Computed values

Task: estimate the DFT code (r²SCAN) result for SnSe (dopant: Li, doping density: 10^18.68/cm³, growth: 340 °C at anion share 1) (remark: an upper limit).
Answer: log10 of the compensating charge concentration in cm⁻³ 12

Task: estimate the r²SCAN+rVV10 result for Sr4Bi2O (I4/mmm, No. 139).
Answer: density 5.97 g/cm^3, signed distance to the hull of all other phases (positive above) -72 meV/atom and cohesive energy of the solid 3.98 eV atom⁻¹

Task: estimate the r2SCAN meta-GGA result for TbRu2Si2 (I4/mmm, No. 139).
Answer: surface energy γ of the lowest-energy face in its most stable termination 1.19 J/m² and work function ϕ of the energetically favoured termination of the easiest-to-form crystal face 2.46 eV

Q: What does r²SCAN+rVV10 give for ZnNiF6 (P312)?
A: The V/N is 12.6 Å3/atom.

Q: What does r²SCAN+rVV10 give for Ca2AsCl (R-3m, No. 166)?
A: The V/N is 26.1 Å3/atom.

Q: What does the study of a defect (r²SCAN+rVV10, against HSE06's band edges) give for interstitial H in BaSrScAlPo5 (Cmc21)?
A: The E_f(defect) at E_F = (E_V + E_C)/2 for the most favorable chemical potentials is 1.57 eV and the ΔE_form(H_i, q = +1) at the VBM is 1.06 eV.

Task: estimate the r2SCAN meta-GGA result for HfSi3 (Cmmm).
Answer: density 6.76 g/cm^3, cohesive energy of the solid 5.40 eV atom⁻¹ and total DOS at the Fermi energy 0.207 per eV per atom

Task: estimate the VASP (PBEsol) result for ZnSe, doped with 10^16.5 cm⁻³ N and 10^19.7 cm⁻³ Cl, grown at 900 °C with anion share 0.
Answer: acceptor ionization energy E_A 0.0820 eV

Task: estimate the RPBE result for the (013) surface of PdPtAg (Imm2).
Answer: adsorption energy of atomic oxygen at the GGA-RPBE level 1.14 eV, E_ads of OH (RPBE) 0.77 eV and RPBE-calculated ΔE_ads(O) − ΔE_ads(OH) 0.37 eV

When ThW2O8 (phase not stated) is measured, the formation enthalpy is -710.8 kcal/mol, or -2.802 eV/atom.
Task: estimate the r2SCAN meta-GGA result for thorium(IV) tungstate (ThW2O8) (I4/m, No. 87).
Answer: E_f -2.81 eV atom⁻¹

Task: estimate the r²SCAN+rVV10 result for sodium hexachloroplumbate(IV) (Na2PbCl6) (P312, No. 149).
Answer: V/N 26.3 Å3/atom

Task: estimate the PBEsol interface line-up with HSE06 oxide band edges result for HfN/HfO2 (2.4 nm)/SiO2 (0.5 nm) with 3 C in the oxygen plane.
Answer: effective work function (EWF) 4.44 eV